First-principles data

Compound; Symmetry; Theory; ΔEf [eV atom⁻¹]
pyrite-type OsTe2; -; PET-MAD-S 1.6 (machine-learned potential); -0.14
Sn3CO8; C2, No. 5; SevenNet-0+D3(BJ) (machine-learned potential); -1.46
Fe2CoPdNi4; Pmmm, No. 47; PET-OMat-S (machine-learned potential); -0.05
cubic LaTiO3; -; MACE-MPA-0 (machine-learned potential); -3.34